Computed values

## Al2CoCu (space group No. 139)
PET-OMat-S (machine-learned potential) results
elastic modulus C44: 108.7 GPa
Poisson's ratio (Voigt–Reuss–Hill average): 0.300
polycrystalline longitudinal sound velocity: 6.279 km s⁻¹
polycrystalline shear wave velocity: 3.357 km s⁻¹
Debye temperature derived from elastic moduli: 482.4 K